First-principles data

| Formula | Symmetry | Method | Remark | Result |
|---|---|---|---|---|
| FeZn2 intermetallic | #63 | HSE | - | density of states within about 0.2 eV of the Fermi level 0.305 states/eV per atom; spin polarisation near the Fermi level -15.68 %; largest spin moment on one atom 3.041 μB |
| Fr2PIBr4 | #107 | GGA-PBEsol | - | hole mass (harmonic mean over directions) 1.930 m_e; shear modulus (Hill average) 5.70 GPa; Young's modulus (Hill average) 14.46 GPa; elastic constant C11 16.60 GPa; elastic constant C12 5.82 GPa; elastic constant C13 8.41 GPa |
| MnAlPb | Pnma | r²SCAN | without LO-TO splitting | highest zone-center phonon 303 cm-1 |
| Cu2CdTiS4 (copper cadmium titanium sulfide) | #121 | r2SCAN50 | - | computed smallest direct gap 4.827 eV |